Cs<sub>2</sub>LiCrH<sub>6</sub> in P-3m1, trigonal, ferromagnetic (10-10) sheets with alternating magnetization by ωB97X -> magnetic moment 0.00 μB per atom
NbIrCoCu in F-43m, cubic by MACE-MPA-0 (machine-learned potential) -> lowest optical phonon at the zone centre (negative if imaginary) 159.9 cm⁻¹
GaAlTe<sub>3</sub> in Cmc2<sub>1</sub>, orthorhombic by rev-vdW-DF2 -> formation energy -0.33 eV per atom
BaB2O4 in R3c by r²SCAN -> lattice constant a 12.57 Å, lattice constant c 12.71 Å, density 3.834 g/cm³, mean distance to the nearest neighbour 1.530 Å, shortest distance from O to its first shell of neighbours 1.318 Å, longest distance from O to its first shell of neighbours 1.415 Å; vs experiment: a = 12.547 Å (β, X-ray diffraction), density 3.85 g/cm³ (β, single crystal)
Mg<sub>3</sub>RuAu<sub>2</sub> in P4/mmm, tetragonal by PET-OMat-S (machine-learned potential) -> lowest optical phonon at the zone centre (negative if imaginary) 65.93 cm⁻¹
MgHg3S4 in P-43m by TASK -> computed smallest direct gap 1.598 eV
Cr<sub>3</sub>Fe<sub>5</sub> in Cmmm, orthorhombic by LDA -> computed band gap 0.00 eV
Si5C3Ge2 in P3m1 by rev-vdW-DF2 -> density of states within about 0.2 eV of the Fermi level 0.200 states/eV per atom
C<sub>8</sub>H<sub>6</sub>S<sub>2</sub> in P2<sub>1</sub>/c, monoclinic, uniaxial ε_[001] = +1.5%, ε<sub>⊥</sub> = 0 by HSE06+D3 -> computed smallest direct gap 3.601 eV, hole mass (harmonic mean over directions) 5.393 m_e, energy relative to the unstrained cell -0.046 meV/atom, uniaxial stress, positive in tension 0.138 GPa
NpNi2 in R-3m by PBEsol+SOC -> density of states within about 0.4 eV of the Fermi level 1.912 states/eV per atom, largest spin moment on one atom 2.830 μB, largest orbital moment on one atom, in size 2.019 μB
VMo<sub>5</sub> in Cmmm, orthorhombic by OFR2 -> density of states within about 0.2 eV of the Fermi level 0.534 states/eV per atom
VWCN in P3m1, trigonal by r²SCAN -> computed band gap 0.00 eV
ordered SnS<sub>1.5</sub>Te<sub>0.5</sub> in P3m1, trigonal, uniaxial ε_[1-100] = +3%, ε<sub>⊥</sub> = 0 by rev-vdW-DF2 -> density of states within about 0.2 eV of the Fermi level 0.254 states/eV per atom, energy relative to the unstrained cell 5.376 meV/atom, uniaxial stress, positive in tension 2.286 GPa
Ga<sub>5</sub>N<sub>2</sub>P<sub>2</sub>As in Imm2, orthorhombic, +1% [010] uniaxial strain by GGA-PBEsol (remark: doubtful) -> hole mass (harmonic mean over directions) 0.144 m_e
Cu<sub>2</sub>GeTe<sub>3</sub> in Cm, monoclinic, Cm configuration by HSE06 -> density of states within about 0.4 eV of the Fermi level 0.270 states/eV per atom
BeCdSnGeP<sub>4</sub> in I-4, tetragonal by MACE-MPA-0 (machine-learned potential) -> shear modulus (Hill average) 28.85 GPa, Young's modulus (Hill average) 75.17 GPa, elastic constant C11 84.31 GPa, elastic constant C12 47.33 GPa, elastic constant C13 51.77 GPa, elastic constant C33 105.9 GPa